crystal	space group	functional	result
ZrNi6Zn5	P2/m	DFT (r2SCAN)	stiffness coefficient c44 75.9 GPa; stiffness coefficient c55 33.6 GPa; stiffness coefficient c66 81.6 GPa; stiffness coefficient c15 -25.2 GPa; stiffness coefficient c25 28.8 GPa; stiffness coefficient c35 -4.9 GPa
VRuRhPt	Pmmm	DFT (r2SCAN)	stiffness coefficient c11 456 GPa; stiffness coefficient c12 229 GPa; stiffness coefficient c13 200 GPa; stiffness coefficient c22 462 GPa; stiffness coefficient c23 183 GPa; stiffness coefficient c33 483 GPa
Nb2SiC	P63/mmc	DFT (r2SCAN)	stiffness coefficient c11 313 GPa; stiffness coefficient c12 143 GPa; stiffness coefficient c13 173 GPa; stiffness coefficient c33 358 GPa; stiffness coefficient c44 194 GPa
Hf3CN2	Immm	DFT (r2SCAN)	stiffness coefficient c11 517 GPa; stiffness coefficient c12 116 GPa; stiffness coefficient c13 171 GPa; stiffness coefficient c22 587 GPa; stiffness coefficient c23 120 GPa; stiffness coefficient c33 501 GPa